Formula; System; Method; Remark; Result
gaseous Al(MeCp)Cl2; -; ωB97X-D3(BJ); -; permanent electric dipole moment (μ) 4.40 D
wurtzite aluminum nitride; Sn dopant on an Al site (Sn_Al), q = -1; r2SCAN; such values missed their lab check; "initial-state chemical shift of the N 1s binding energy with respect to the defect-free host, averaged over 3 atoms located 2.2 Å from the center of the defect -0.54 eV; defect-induced change in the 1s binding energy of one nitrogen atom 2.7 Å from the center of the defect (initial-state model, relative to the perfect crystal) -1.77 eV; defect-induced change in the 1s binding energy of one nitrogen atom 3.2 Å from the center of the defect (initial-state model, relative to the perfect crystal) -0.25 eV; initial-state chemical shift of the N 1s binding energy with respect to the defect-free host, averaged over 3 atoms located 4.8 Å from the center of the defect -0.92 eV"
gallium-doped TiO2 anatase with interstitial lithium (1 Ga in place of Ti and 1 Li_int in 8 formula units); minimum-energy configuration among those examined, symmetry P222, at zero applied stress; PBEsol; not checked against measurements; "softest optical mode frequency at Γ (25 atoms per cell, LO-TO splitting not included) 62 cm-1; highest long-wavelength optical phonon frequency (25-atom cell, no longitudinal-transverse splitting) 796 cm-1"
aqueous Ga-As scission with OH⁻ as the etching species (Ga(OH)2(H2O)-AsH2 cluster for GaAs); 6 additional explicit water molecules, 1 M etchant, hydrolysis; ωB97M-V/SMD//B3LYP-D4; "this method missed its lab check; includes the metal's uptake of water; the metal may hold too few waters"; "ΔGRC relative to isolated reactants (T = 25 °C) -54.8 kJ/mol; Gibbs energy of the intermediate relative to the separated reactants (with the bond broken and no new group other than water on the metal, 25 °C) 19.9 kJ/mol; Gibbs energy ΔG of transition state 2 (transfer of hydrogen) relative to the infinitely separated reactants at 25 °C 21.4 kJ/mol; Gibbs energy ΔG of the post-reactive complex relative to the reactants at infinite separation (25 °C) -51.4 kJ/mol"
3C-silicon carbide; B dopant on a Si site (B_Si), S = 1/2 defect in 3C, Q = 0, ~C_3v; PBEsol on HSE06 geometries; -; "net unpaired spin on all boron atoms combined 0.03 electrons; net unpaired spin on all carbon atoms combined 0.88 electrons; net unpaired spin on all silicon atoms combined 0.09 electrons"
CH3CH2CH2CH2* on N/Ti-terminated TiN(100); -; rev-vdW-DF2; -; "Bader net charge Q_ads -0.54 e; adsorption-induced work function change at a coverage of one adsorbate per 1.07 nm² 0.22 eV; highest harmonic vibrational frequency of the adsorbate 3005 cm-1"
amorphous InGaZnO4 cooled from the melt at 3 K/ps; Zn atom (bonded to 4 O at 1.86 to 2.08 Å), no defects, quench #3; r2SCAN; "such values missed their lab check; a learned potential made the glass; the sign means little, as η is near 1"; "C_Q(⁶⁷Zn) 31.6 MHz; electric field gradient asymmetry parameter 0.93"
elementary step *PH → *H + *P on Rh(211); -; r2SCAN+rVV10//rev-vdW-DF2; "not checked against measurements; the slab's lower magnetic state isn't used"; reaction energy relative to isolated adsorbed species, without coadsorbate interactions -0.54 eV